When the cleavage of the Si-N bond in Si(NHSiH3)2(NH2)-NH2 (Si3N4 cluster model) by aqueous HF in the presence of H3PO4 (associative reaction path, 1 M etchant as a preformed complex, 3 added explicit waters) is calculated with PBE0-D3(BJ)/SMD//B3LYP-D4 (remark: this method missed its lab check), the Gibbs free energy of association of the separated reactants into the reactant complex at 25 °C is -15.8 kJ mol⁻¹, the G_rel of the 1st TS (forming Si–F bond, 25 °C, zero at separated reactants) is 3.1 kJ mol⁻¹, the ΔG of the adduct intermediate with respect to the separate reactants at 25 °C is -77.2 kJ mol⁻¹, the ΔG_TS2 relative to the free reactants (Si-N breaking, T = 25 °C) is -34.0 kJ mol⁻¹ and the ΔG of the product complex vs. separated reactants (25 °C) is -91.8 kJ mol⁻¹.